Computed values

DD-r2SCAN gives Ca on Al's site in α-Al2O3 [R-3c] (in its lowest form at each charge) (remark: the supercell may bias an open shell's anisotropy; not checked against measurements) a dE_f/dε_∥ ((001) biaxial strain, tension positive, charge state +1, E_F = E_VBM) of -273 meV/%, a lowest slope of formation energy vs. tensile strain among defect orientations, uniaxial stress along [100], charge +1, Fermi level at the valence band maximum of -118 meV/% and a max ∂E_form/∂ε for [100] uniaxial stress, tension positive, maximum taken over orientations, charge state q = +1, ε_F = VBM of -58 meV/%.
binary-encounter-Bethe (BEB) theory on Hartree-Fock orbitals with an ωB97M-V threshold gives gaseous MoCl4(NH2) (name: amidotetrachloromolybdenum) (remark: not checked against measurements; its ionization threshold is unsure; Hartree-Fock's electronic state may differ from DFT's) a total ionisation cross section σ_ion for 70 eV electrons of 18.5 Å², a total ionisation cross section σ_ion for 100 eV electrons of 17.9 Å², a total ionisation cross section σ_ion for 200 eV electrons of 14.2 Å², a total ionisation cross section σ_ion for 500 eV electrons of 8.28 Å² and a total ionisation cross section σ_ion for 1000 eV electrons of 5.00 Å².